[DFT (PBEsol)] MgSe2O5 (space group No. 15): average electron effective mass = 1.67 m_0
[DFT (PBE)] TiSiO4 (space group Cmmm): average electron effective mass = 0.84 m_0
[DFT (PBE)] WO3 (space group No. 63), uniaxial ε_[001] = +3.6%, ε⊥ = 0: average electron effective mass = 0.34 m_0; vs experiment: unstrained WO3 (P21/c): electron mass = 0.9 m_e (298 K, approximate value)
[GLLB-SC] PbCs2Se3 (space group No. 12), external pressure of 6 GPa: average electron effective mass = 0.51 m_0
[r2SCAN meta-GGA] rock-salt CsF: average electron effective mass = 0.42 m_0
[r2SCAN meta-GGA] tetragonal ZrOS, -3.6% isotropic strain within the (110) plane: average electron effective mass = 0.40 m_0
[r2SCAN meta-GGA] MgZn2Se3 (space group Imm2), +1.5% uniaxial strain along [001]: average electron effective mass = 0.16 m_0
[DFT (PBEsol)] Ga2Al2P3As (space group No. 6), uniaxial ε_[100] = +1.6%, ε⊥ = 0: average electron effective mass = 0.25 m_0
[PBE+D3] ordered Mg0.2Zn0.8S (space group No. 160), +3% biaxial (0001) strain at constant perpendicular cell length: average electron effective mass = 0.18 m_0
[DFT (PBEsol)] Sn3ZrS8 (space group No. 166), uniaxially strained by -3% along [0001]: average electron effective mass = 0.28 m_0
[DFT (PBEsol)] rock-salt MgS, +1.5% isotropic strain within the (111) plane: average electron effective mass = 0.34 m_0
[r2SCAN meta-GGA] SnZrHf2O8 (space group No. 25): average electron effective mass = 0.47 m_0
[DFT (PBE)] Ga2B3P5 (space group No. 44), uniaxially strained by -2.4% along [001]: average electron effective mass = 0.30 m_0
[DFT (PBE)] LuY2LaO6 (space group No. 8): average electron effective mass = 1.24 m_0
[r2SCAN meta-GGA] ordered Ge0.5Si0.5O2 (space group No. 216), external pressure of 5 GPa: average electron effective mass = 0.53 m_0
[r2SCAN meta-GGA] TiSnPb2O6 (space group No. 25): average electron effective mass = 0.65 m_0
[DFT-LDA] Sn2Ge2Se3Te (space group No. 6): average electron effective mass = 0.27 m_0
[DFT (PBEsol)] Zr6Ba2BCl17 (space group No. 87), +1.2% isotropic strain within the (110) plane: average electron effective mass = 1.69 m_0
[DFT-LDA] AlB2N3 (space group Cm), -2.4% biaxial strain in the (001) plane: average electron effective mass = 0.87 m_0
[MS2] PbSnO2, sheet: average electron effective mass = 0.51 m_0
[MS2] K2FCl (space group P4/mmm): average electron effective mass = 0.52 m_0
[DFT-LDA] dolomite-type SrB2SnO6: average electron effective mass = 0.65 m_0
[DFT (PBEsol)] Hf2GeSiO8 (space group No. 119), [110]–[001] shear strain: +3%: average electron effective mass = 0.55 m_0
[GFN1-xTB (tight binding)] SnSi4C7 (space group P-6): average electron effective mass = 0.25 m_0